r2SCAN predicts that K4PtO4 in C2/m has a computed band gap of 0.31 eV.
r2SCAN gives tetragonal HfZrTiAl in I-4m2 a mean Bader effective charge QB of Hf of 0.13 e, a mean Bader effective charge QB of Zr of 0.41 e, a mean Bader effective charge QB of Ti of 0.54 e and a mean Bader effective charge QB of Al of -1.08 e.
r2SCAN predicts that monoclinic Mg2AuGa in P21/m has a reflectivity at 450 nm of 65 %, a reflectivity at 550 nm of 67 %, a reflectivity at 633 nm of 65 % and a reflectivity at 650 nm of 66 %.
r2SCAN gives monoclinic VW2Pt8 in C2/m a max. atomic-sphere spin moment ms of 1.49 Bohr magnetons.
r2SCAN gives tetragonal Na2HAt in P4/nmm a conduction-band density-of-states effective mass of 0.50 m0, an electron effective density of states (Nc) at 300 K of 8.9e+18 cm^-3, an energy separation between the two lowest conduction bands of 0.81 eV, a valence-band hole effective mass of 1.3 m0, a m*_DOS,h of 1.6 m0 and an effective density of states for holes at T = 300 K of 5.1e+19 cm^-3.
r2SCAN gives triclinic Ba7Ta3O15 in P1 a shear elastic modulus of 31.3 GPa, a tensile modulus of 83.2 GPa, a Poisson's ratio ν of 0.33, a density ρ of 6.97 g/cm^3, a B of 81.8 GPa and a universal anisotropy of 0.51.
r2SCAN predicts that ScZrIrPt in F-43m has a wavelength at the reflectance minimum of 460 nm and a reflectivity at the dip wavelength of 26 %.
r²SCAN+rVV10 predicts that rhombohedral potassium trichlorostannate in R3c has an energy separation between the two highest valence bands of 0.61 eV.
r2SCAN predicts that BaRh2In2 in I4/mmm has a DOS at EF of 0.24 per eV per atom.
r2SCAN predicts that orthorhombic Pd3Ag2Au3 in Immm has a heat of formation of -0.12 eV per atom.
r2SCAN predicts that orthorhombic SrNiIrAl5 in Imm2 has a ⟨V_Bader⟩(Sr) of 18.9 Å³, a ⟨V_Bader⟩(Ni) of 30.5 Å³, a ⟨V_Bader⟩(Ir) of 40.1 Å³ and a ⟨V_Bader⟩(Al) of 11.2 Å³.
r2SCAN predicts that orthorhombic Ba3ZrF10 in Cmcm has an energy separation between the two highest valence bands of 0.00 eV.
r2SCAN predicts that tetragonal Mg3WRh4 in I4/mmm has an average interband ε₂ between 800 and 2500 nm of 40.
r2SCAN predicts that La8SnGe5 in I-4 has a ⟨V_Bader⟩(La) of 25.3 Å³, a ⟨V_Bader⟩(Sn) of 41.4 Å³ and a ⟨V_Bader⟩(Ge) of 36.4 Å³.
r²SCAN+rVV10 predicts that trigonal BaCd2SbP in P3m1 has a mean Bader effective charge QB of Ba of 1.33 e, a mean Bader effective charge QB of Cd of 0.44 e, a mean Bader effective charge QB of Sb of -0.97 e and a mean Bader effective charge QB of P of -1.23 e.
r2SCAN predicts that orthorhombic La6PtAg5 in Cmmm has a hyperbolic window width of 0.00 eV and an average interband ε₂ between 800 and 2500 nm of 26.